Computed values

compound, space group, system, functional, surface energy per unit area [J m-2]
tetragonal Rh2Pt, I4/mmm, "(1 0 0) facet, 9.5 Å thick", PET-OMAD-S (machine-learned potential), 2.53